{"formula": "VMgTl2F6", "sg": "No. 225", "xc": "r2SCAN+U", "energy of formation [eV per atom]": -2.85}
{"formula": "SmH3", "sg": "No. 165", "experiment": "SmH3 (hcp): bulk modulus = 70 GPa (pressure derivative fixed at 4, X-ray compression)", "xc": "r2SCAN meta-GGA", "remark": "4f levels left out", "gap slope with pressure [meV/GPa]": -30.1, "calculated gap slope with log volume [eV]": 2.30, "calculated least direct gap slope with log volume [eV]": 2.30, "hydrostatic bulk modulus [GPa]": 76.4}
{"formula": "Bi2Eu2KRb", "sg": "No. 99", "xc": "r2SCAN+rVV10", "mean Bader charge (Rb) [e]": 0.72, "mean Bader charge (K) [e]": 0.76, "mean Bader charge (Eu) [e]": 1.17, "mean Bader charge (Bi) [e]": -1.91}
{"formula": "KCN", "sg": "No. 59", "xc": "r2SCAN meta-GGA", "mean Bader basin volume (K) [Å³]": 21.8, "mean Bader basin volume (C) [Å³]": 19.9, "mean Bader basin volume (N) [Å³]": 24.6}
{"formula": "Mo3BaAs3", "sg": "No. 176", "xc": "r2SCAN meta-GGA", "electrons per atom (filled shells, Ba 5p)": 6.0, "band centre from the Fermi level (filled shells, Ba 5p) [eV]": -13.32, "electrons per atom (filled shells, Mo 4d)": 5.2, "band centre from the Fermi level (filled shells, Mo 4d) [eV]": -2.24, "electrons per atom (filled shells, As 4s)": 1.7, "band centre from the Fermi level (filled shells, As 4s) [eV]": -10.49}
{"formula": "KHPo", "sg": "No. 6", "xc": "r2SCAN+rVV10", "mean Bader charge (K) [e]": 0.79, "mean Bader charge (H) [e]": -0.04, "mean Bader charge (Po) [e]": -0.75}
{"formula": "Ir3La8", "sg": "No. 148", "xc": "r2SCAN meta-GGA", "nearest neighbours (La–Ir) [Å]": 2.88}
{"formula": "Ga3Pt4NiCa2", "sg": "No. 115", "xc": "r2SCAN meta-GGA", "magnetisation [T]": 0.013, "spin polarisation at Fermi level [%]": 0.0}